First-principles data

With DFT-PBEsol, we obtain for TaHfMo2P4 [Amm2] a DOS within ~0.2 eV of E_F of 0.303 states/eV per atom, a shear modulus (VRH average) of 125.9 GPa, a Young's modulus (Voigt–Reuss–Hill average) of 313.2 GPa, a Hill-averaged Poisson ratio of 0.244, a longitudinal sound velocity v_l (polycrystalline) of 6.356 km s⁻¹ and a transverse acoustic velocity v_T in polycrystalline form of 3.698 km s⁻¹.